Ti$_{5}$Ge$_{1.5}$Si$_{1.5}$ (P6$_{3}$/mcm), random substitutional alloy by DFT-r2SCAN => mixing enthalpy ΔH$_{mix}$ 0.0 meV atom⁻¹, symmetric Margules parameter W 0.000 eV per shared site, density 5.17 g/cm3, volume in excess of the Vegard's law prediction 0.0 %
Hf0.1Ti0.9S3 (P21/m), random alloy by r²SCAN+rVV10 => mixing enthalpy ΔH$_{mix}$ 2.3 meV atom⁻¹, symmetric Margules parameter W 0.101 eV per shared site, density 3.47 g/cm3, volume in excess of the Vegard's law prediction 0.2 %
Ba$_{0.25}$Ca$_{0.75}$Al$_{4}$ (I4/mmm), random substitutional alloy by DFT-r2SCAN => mixing enthalpy ΔH$_{mix}$ 4.7 meV atom⁻¹, symmetric Margules parameter W 0.126 eV per shared site, density 2.64 g/cm3, volume in excess of the Vegard's law prediction 0.0 %
Nb$_{0.25}$W$_{0.75}$S$_{2}$ (R3m), random substitutional alloy by r²SCAN+rVV10 => mixing enthalpy ΔH$_{mix}$ 2.2 meV atom⁻¹, symmetric Margules parameter W 0.036 eV per shared site, spin magnetisation per atom 0.00 μB per atom, density 6.82 g/cm3, volume in excess of the Vegard's law prediction -1.2 %
Fe$_{0.25}$Co$_{0.75}$Si (P2$_{1}$3), random substitutional alloy by DFT-r2SCAN => mixing enthalpy ΔH$_{mix}$ 1.1 meV atom⁻¹, symmetric Margules parameter W 0.011 eV per shared site, density 6.73 g/cm3, volume in excess of the Vegard's law prediction 0.0 %
Mg$_{0.375}$Zn$_{0.625}$SiN$_{2}$ (Pna2$_{1}$), random substitutional alloy by DFT-r2SCAN => mixing enthalpy ΔH$_{mix}$ -0.9 meV atom⁻¹, symmetric Margules parameter W -0.016 eV per shared site, density 4.24 g/cm3, volume in excess of the Vegard's law prediction 0.0 %